First-principles data

compound & symmetry & system & functional & remark & formation energy [eV] \\
\hline
MoSi₄C₅ & P3m1 & neutral vacancy on the Si sublattice (V_Si) (site 4 of 4), 40-site supercell, all Δμ = 0 relative to the elemental phases & MACE-MPA-0 (machine-learned potential) & - & 5.3 \\
MgZnO2 & P3m1 & neutral Zn-on-Mg antisite, 36-atom cell, from the pure elements & PBE+D3 & doubtful: it includes the strain energy of another functional's geometry & 2.3 \\
NbWS₂Se₂ & P3m1 & neutral S on the W site (S_W), 24-site supercell, all Δμ = 0 relative to the elemental phases & vdW-DF-cx & doubtful: it includes the strain energy of another functional's geometry & 5.1 \\
NbMoS2Se2 & P-6m2 & neutral S vacancy, 24-atom cell, from the pure elements & PBE+D3(BJ) & - & 2.9 \\
ordered Si₂.₅Ge₀.₅N₄ & Pm & neutral interstitial Ge (Geᵢ), 28-site supercell, all Δμ = 0 relative to the elemental phases & DFT (LDA) & doubtful: it includes the strain energy of another functional's geometry & 5.1 \\
Ru₂CoCuAl₈ & P4/mmm & neutral interstitial N atom (Nᵢ), 24-site supercell, all Δμ = 0 relative to the elemental phases & DFT (r2SCAN) & - & -0.6 \\
ordered Na₀.₂₅Li₀.₇₅H & Pm3̄m & neutral vacancy on the Na sublattice (V_Na), 32-site supercell, all Δμ = 0 relative to the elemental phases & PET-OMat-S (machine-learned potential) & - & 1.8 \\
ordered Hf₀.₇₅Ti₀.₂₅S₂ & P2/m & neutral interstitial Ti (Tiᵢ), 24-site supercell, all Δμ = 0 relative to the elemental phases & PBE+D3(BJ) & doubtful & -2.3 \\